Simulation summary

HSE predicts that GeSn4C (Cm) has a formation energy of 0.45 eV per atom. GGA-PBEsol predicts that Tl2MnSnS4 (#121) has a net magnetic moment μ of 0.00 Bohr magnetons per atom. r²SCAN gives hexagonal MoP a phonon-limited basal-plane resistivity at room temperature of 12.47 μΩ cm, a phonon-limited electrical resistivity ρ_c at room temperature of 9.165 μΩ cm, an electron-phonon coupling strength λ of 0.281 and an electronic mean free path at room temperature of 10.64 nm. HSE gives TaTiB4 (#47) (1 + 1 superlattice) (remark: doubtful: it includes the strain energy of another functional's geometry) a formation energy of -0.97 eV per atom. HISS gives SrYIr4 (#216) a calculated energy band gap of 0.00 eV. r²SCAN predicts that CsLaS2 (#166) has an average volume per atom of 32.9 A^3/atom. rVV10 gives GaSeF (#12) (remark: without LO-TO splitting) a highest Γ-point phonon frequency of 503 cm-1. GGA-PBEsol predicts that TiNbGe2Si2 (#22) has a compression modulus of 155 GPa. PET-OMat-S (machine-learned potential) gives ScAgCuIn (#216) (-1% biaxial strain in the (001) plane) an average volume per atom of 18.0 A^3/atom. MEAM (force field) gives Cu3Au-type VPt3 (+2% uniaxial strain along [111]) an E(ε) − E(0) of 4.692 meV/atom and a σ (uniaxial, tension positive) of 5.238 GPa. r²SCAN+D3(BJ) predicts that Ba4Te3O (Pm-3m) has a formation energy of -1.96 eV per atom. HSE predicts that Au3Cu (#221) (-4.5% uniaxial strain along [111]) has a σ (uniaxial, tension positive) of -5.554 GPa.